[r2SCAN+rVV10] SiF4 on bare h-La2O3(0001), coverage 0.83 per nm², intact: d_min(F_ads-La_surf) = 2.52 angstrom, d_min(Si_ads-O_surf) = 1.65 angstrom, maximum change in Si–F bond length upon adsorption = 0.154 angstrom